Simulation summary

| compound | symmetry | case | functional | mean atomic volume [Å3/atom] |
|---|---|---|---|---|
| Sn1 Te2 | P63mc, No. 186 | -2% (0001) biaxial strain | r²SCAN+rVV10 | 32 |
| Mg2 S4 Sn1 | P-3m1, No. 164 | - | r2SCAN | 22 |
| As1 Ga1 O3 | P4mm, No. 99 | - | r²SCAN+D3(BJ) | 12 |
| Cd4 Po2 S1 Se1 | Fmm2, No. 42 | - | PBEsol | 32 |